Formula	Symmetry	Case	Method	Remark	Result
bare β-Mo2N(001)	-	surface Mo atom (bonded to 3 N; 2.2 Å below the surface's top heavy atom; one of 16 alike)	r²SCAN on r²SCAN+rVV10 geometries	-	Bader effective charge of molybdenum in the ground state 0.72 e; atoms-in-molecules (AIM) charge on Mo with the core vacancy present and its charge counted 0.28 e; highest minus lowest initial-state Mo 3d5/2 core-level shift (CLS) among like atoms 0.18 eV
cobalt metal	P63/mmc, no. 194	decohesion at a (0001) layer of molybdenum atoms substituting for cobalt, 4.78 Mo per nm² or 1 per 4 primitive cells of the plane, neutral cell, cut between atomic planes 1.98 Å apart, with Mo in the crystal before cleaving	DFT (PBEsol)	-	net Bader charge of molybdenum 0.60 e; minimum Mo-Co distance 2.457 angstrom; magnetic moment on the Mo atom 0.35 μ_B; out-of-plane expansion at the sheet 0.07 angstrom
adsorbate-free Mo (110) facet	-	surface Mo atom (bonded to 10 Mo, and to S of the adsorbate; 0.1 Å above the adsorbate-free surface's top heavy atom; one of 2 alike) beside intact adsorbed MeSH, coverage 0.89 per nm²	r²SCAN on r²SCAN+rVV10 geometries	at best metastable, as a reacted form is lower	Bader effective charge of molybdenum in the ground state 0.12 e; atoms-in-molecules (AIM) charge on Mo with the core vacancy present and its charge counted -0.33 e
an extra Mo atom in hydrogenated amorphous silicon nitride (SiN:H) with 20% H	-	charge +4, mean over cells' lowest sites	r2SCAN meta-GGA	the glass is a bond-switching model; charge or spin leaves the guest in some cells	QB(Mo) 1.81 e; total spin moment of the cell 2 μ_B
amorphous SiO2 with 4.1 OH groups/nm²	-	Mo atom (bonded to O and 4 Cl, and to O of the surface) of intact adsorbed MoOCl4, coverage 0.69 per nm²	r²SCAN on r²SCAN+rVV10 geometries	one small patch, and a learned potential made the glass; the surface is metastable, as it has a lower form	Bader effective charge of molybdenum in the ground state 2.43 e
TiB2	P6/mmm	Mo migration by the interstitial mechanism	r2SCAN meta-GGA	-	Bader charge of Mo in the lowest-energy configuration 0.86 e; magnetic moment of Mo in the lowest-energy state 0.0 μ_B; ground-state relaxation volume 20.8 Å³; minimum Mo-B distance in the ground state 2.32 angstrom; minimum Mo-Ti distance in the ground state 2.45 angstrom
single Mo adatom on free-standing pristine monolayer 1H-MoS2 under 2% biaxial tensile strain	-	where it lands	r²SCAN+rVV10	-	QB(Mo) 0.93 e; Hirshfeld magnetic moment of Mo 2.90 μ_B; total spin moment of the cell 4 μ_B; minimum Mo–S distance 2.27 angstrom; shortest Mo-Mo separation 2.77 angstrom
an extra Mo atom in amorphous SiO2	-	charge 0, mean over cells	r2SCAN meta-GGA	a learned potential made the glass	Q_Bader(Mo) at the initial minimum of the migration path 1.01 e; total magnetization at the starting point of the migration path 4 μ_B; distance from Mo to its nearest atom at the start of migration 1.97 angstrom; initial-state strain energy of the glass matrix for migration 5.77 eV